Pnma TiSi(001) on P63mc MgTe(11-20) by r2SCAN+rVV10 (remark: this method failed a lab check: work of separation) -> work of separation 0.773 J/m²
cubic LaSe (100) deposited on rock-salt ThP (100) by r2SCAN+rVV10 -> work of separation 1.89 J/m², shortest distance across 2.92 Å, contact potential -0.458 eV
tetragonal MgF2 (100) deposited on orthorhombic BaSi2O5 (100) by r2SCAN+rVV10 -> work of separation 0.319 J/m², shortest distance across 2.56 Å, interface dipole 1.04 eV
P63/mmc Ti(10-11) on I-4 ZnGa2Se4(100) by r2SCAN+rVV10 (remark: this method failed a lab check: work of separation) -> work of separation 2.30 J/m²